DFT results

lone In ad-atom directly on RuAl(110), with no layer in between; transition-state theory on rev-vdW-DF2 (remark: the same calculation in r2SCAN+rVV10 missed its lab check on barriers); k$_{hop}$,2 per path, second-easiest direction (T = 25 °C) 90 s⁻¹; k$_{hop}$,2 per path, second-easiest direction (T = 100 °C) 11000 s⁻¹; k$_{hop}$,2 per path, second-easiest direction (T = 250 °C) 2.8e+06 s⁻¹; k$_{hop}$,2 per path, second-easiest direction (T = 400 °C) 5.9e+07 s⁻¹